Simulation summary

At the Boltzmann equation in PET-MAD, on a structure that the potential relaxed and DFT didn't level, Th2COCl2 (P-4m2) (temperature: 300) shows a wave-like tunneling fraction of κL at 300 K from the Boltzmann transport equation with a machine learning potential of 4 %, a four-phonon scattering rate normalized to the total rate for heat-carrying phonons at 300 K (BTE with MLP force constants) of 13 % and a κ-weighted median phonon MFP (MLIP, BTE, 300 K) of 17.1 nm.

According to Boltzmann equation in PET-MAD, on a structure that the potential relaxed and DFT didn't, SnK (No. 15) (temperature: 300) has a wave-like tunneling fraction of κL at 300 K from the Boltzmann transport equation with a machine learning potential of 26 %, a four-phonon scattering rate normalized to the total rate for heat-carrying phonons at 300 K (BTE with MLP force constants) of 15 % and a κ-weighted median phonon MFP (MLIP, BTE, 300 K) of 12.2 nm.

At the Boltzmann equation in PET-MAD, on a structure that the potential relaxed and DFT didn't level, ordered Hf0.5Zr0.5Se2 (No. 164) (temperature: 300) shows a wave-like tunneling fraction of κL at 300 K from the Boltzmann transport equation with a machine learning potential of 1 %, a four-phonon scattering rate normalized to the total rate for heat-carrying phonons at 300 K (BTE with MLP force constants) of 9 % and a κ-weighted median phonon MFP (MLIP, BTE, 300 K) of 55.1 nm.

According to Boltzmann equation in PET-MAD, on a structure that the potential relaxed and DFT didn't, baddeleyite-type tantalum oxynitride (temperature: 300) has a wave-like tunneling fraction of κL at 300 K from the Boltzmann transport equation with a machine learning potential of 1 %, a four-phonon scattering rate normalized to the total rate for heat-carrying phonons at 300 K (BTE with MLP force constants) of 2 % and a κ-weighted median phonon MFP (MLIP, BTE, 300 K) of 55.6 nm.

According to Boltzmann equation in PET-MAD, on a structure that the potential relaxed and DFT didn't, MgB2C2 (No. 60) (temperature: 300) has a wave-like tunneling fraction of κL at 300 K from the Boltzmann transport equation with a machine learning potential of 3 %, a four-phonon scattering rate normalized to the total rate for heat-carrying phonons at 300 K (BTE with MLP force constants) of 5 % and a κ-weighted median phonon MFP (MLIP, BTE, 300 K) of 16.1 nm.

At the Boltzmann equation in PET-MAD, on a structure that the potential relaxed and DFT didn't level, VRhZn2 (F-43m) (temperature: 300) shows a wave-like tunneling fraction of κL at 300 K from the Boltzmann transport equation with a machine learning potential of 14 %, a four-phonon scattering rate normalized to the total rate for heat-carrying phonons at 300 K (BTE with MLP force constants) of 13 % and a κ-weighted median phonon MFP (MLIP, BTE, 300 K) of 2.8 nm.

At the Boltzmann equation in PET-MAD, on a structure that the potential relaxed and DFT didn't level, La4PoO4Se (No. 123) (temperature: 300) shows a wave-like tunneling fraction of κL at 300 K from the Boltzmann transport equation with a machine learning potential of 2 %, a four-phonon scattering rate normalized to the total rate for heat-carrying phonons at 300 K (BTE with MLP force constants) of 12 % and a κ-weighted median phonon MFP (MLIP, BTE, 300 K) of 26.4 nm.

According to Boltzmann equation in PET-MAD, on a structure that the potential relaxed and DFT didn't, Pt3Zn2O8 (No. 166) (temperature: 300) has a wave-like tunneling fraction of κL at 300 K from the Boltzmann transport equation with a machine learning potential of 1 %, a four-phonon scattering rate normalized to the total rate for heat-carrying phonons at 300 K (BTE with MLP force constants) of 8 % and a κ-weighted median phonon MFP (MLIP, BTE, 300 K) of 187.9 nm.

At the Boltzmann equation in PET-MAD, on a structure that the potential relaxed and DFT didn't level, ReZnN3 (No. 9) (temperature: 300, grain: 50) shows a wave-like tunneling fraction of κL at 300 K from the Boltzmann transport equation with a machine learning potential of 2 %, a four-phonon scattering rate normalized to the total rate for heat-carrying phonons at 300 K (BTE with MLP force constants) of 14 %, a κ-weighted median phonon MFP (MLIP, BTE, 300 K) of 40.2 nm and a κl,avg (grain size 50 nm, 300 K, MLIP-BTE) of 2.71 W/m-K.

At the Boltzmann equation in PET-OMat, on a structure that the potential relaxed and DFT didn't level, LaAgTe2 (No. 14) (temperature: 300) shows a wave-like tunneling fraction of κL at 300 K from the Boltzmann transport equation with a machine learning potential of 26 %, a four-phonon scattering rate normalized to the total rate for heat-carrying phonons at 300 K (BTE with MLP force constants) of 14 % and a κ-weighted median phonon MFP (MLIP, BTE, 300 K) of 16.8 nm.

At the Boltzmann equation in PET-MAD, on a structure that the potential relaxed and DFT didn't level, SrGa2S4 (strontium thiogallate) (No. 97) (temperature: 300) shows a wave-like tunneling fraction of κL at 300 K from the Boltzmann transport equation with a machine learning potential of 5 %, a four-phonon scattering rate normalized to the total rate for heat-carrying phonons at 300 K (BTE with MLP force constants) of 9 % and a κ-weighted median phonon MFP (MLIP, BTE, 300 K) of 20.0 nm.

According to Boltzmann equation in PET-MAD, on a structure that the potential relaxed and DFT didn't, Ti2Os3Sb2 (R3m) (temperature: 300) has a wave-like tunneling fraction of κL at 300 K from the Boltzmann transport equation with a machine learning potential of 1 %, a four-phonon scattering rate normalized to the total rate for heat-carrying phonons at 300 K (BTE with MLP force constants) of 3 % and a κ-weighted median phonon MFP (MLIP, BTE, 300 K) of 49.1 nm.